Q: What does BEEF-vdW + harmonic transition-state theory on rescaled rev-vdW-DF2 geometries and vibrations give for C diffusion in Ru toward the stepped (10-15) surface (1.0 C atoms/nm², from its most stable site 2.15 to 4.3 Å deep to that up to 2.15 Å deep) (remark: the same calculation in rev-vdW-DF2 missed its lab check)?
A: The lg(k/s⁻¹) at 200 °C is -3.1, the lg(k/s⁻¹) at 300 °C is -0.3 and the lg(k/s⁻¹) at 400 °C is 1.7.